r2SCAN+rVV10 run on bare cubic-phase TaN(100) with a distortion, reaction Hf(NMe2)4 → C8H23HfN4* + H* (by C-H scission, with the H going to the surface's N; Hf(NMe2)4 = tetrakis(dimethylamido)hafnium), surface cell area 1.54 nm² (remark: a structure isn't fully relaxed; the ideal slab's distortion is peculiar to this cell) finished: interatomic distance across the newly formed H–N bond in the relaxed product = 1.03 Å
r2SCAN+rVV10 run on disordered RuO2 on Ru(0001) with an OH density of 3.8 nm⁻² (ruthenium native-oxide model), reaction O-H* + Mo(NtBu)2(NMe2)2 → O-Mo(NtBu)(NHtBu)(NMe2)2* (Mo(NtBu)2(NMe2)2 = bis(tert-butylimido)bis(dimethylamido)molybdenum), surface cell area 1.57 nm² (remark: one patch of a glass that a learned potential made) finished: interatomic distance across the newly formed H–N bond in the relaxed product = 1.02 Å, interatomic distance across the newly formed Mo–O bond in the relaxed product = 2.13 Å
r2SCAN+rVV10 run on pristine TiN(100), reaction EtI → C2H4I* + H* (by C-H scission, with the H going to the surface's N; EtI = iodoethane), surface cell area 1.16 nm² finished: interatomic distance across the newly formed H–N bond in the relaxed product = 1.03 Å